DFT results

Measurements on PtSe2 (P-3m1) find a density of 9.53 g/cm³. At the rVV10 level, PtSe2 [R-3m, rhombohedral] shows an a-axis lattice constant of 3.773 Å, a unit cell dimension c of 17.13 Å, a D_calc of 8.325 g/cm³ and an average nearest-neighbor distance of 2.562 Å.
According to r2SCAN, Sc4SbTe4 [C2/m, monoclinic] (-3% uniaxial strain along [001]) has an a-axis lattice constant of 13.79 Å, a unit-cell parameter b of 4.170 Å, a unit cell dimension c of 9.883 Å, a D_calc of 5.425 g/cm³, an average nearest-neighbor distance of 2.904 Å and a minimum distance from Te to its nearest neighbors of 2.888 Å.
Experimentally, unstrained Au (fcc, Fm-3m) has a = 4.08 Å and a density of 19.32 g/cm³ (273 K). According to r2SCAN, Au [Fm-3m, cubic] (-1.5% biaxial strain in the (111) plane) has an a-axis lattice constant of 4.116 Å, a D_calc of 18.78 g/cm³, an average nearest-neighbor distance of 2.872 Å, a minimum distance from Au to its nearest neighbors of 2.872 Å and a d_max from Au to its first coordination shell of 2.949 Å.
According to r2SCAN, FrPtF6 [R-3m] (remark: doubtful: two programs disagree under PBEsol) has an a-axis lattice constant of 5.770 Å and a unit cell dimension c of 15.85 Å.